When K3MnCl5 in I4/mcm is calculated with r2SCAN meta-GGA, the incompressibility is 16 GPa.
We ran DFT (PBEsol) on monoclinic AgGaSe₄Zn₂ in Pm, no. 6 and found that its incompressibility is 60 GPa.
We ran DFT-LDA on tetragonal AlBa₂OSr in P4/mmm, no. 123 and found that its incompressibility is 44 GPa.
We ran SevenNet-0 (machine-learned potential) on hexagonal Co₃Re in P6₃/mmc, no. 194 and found that its incompressibility is 298 GPa.
We ran MACE-MPA-0 (machine-learned potential) on tetragonal Co₄CuNi₂Pt in P4mm, no. 99 and found that its incompressibility is 198 GPa.
We ran HSE06+D3(BJ) on monoclinic C₂₀H₁₂As₄S₄ in C2/c, no. 15 and found that its incompressibility is 9 GPa.
When orthorhombic AgPt₆Zr in Cmmm, no. 65 (ordered Cmmm structure) is calculated with EAM (force field), the incompressibility is 192 GPa.
When hexagonal GeKP in P6₃mc, no. 186 is calculated with PET-MAD-S 1.6 (machine-learned potential), the incompressibility is 39 GPa.